Simulation summary

When Au5 Cu5 Sn2 (P2, no. 3) (at 5 GPa) is calculated with r²SCAN, the longest Sn bond length in the first coordination shell is 2.932 Å and the ΔV/V0 is -3.412 %.